Calculations on monoclinic Rb$_2$Mo$_3$O$_{10}$ in C2/c with r²SCAN yield a total (electronic + ionic) dielectric constant of 7.7.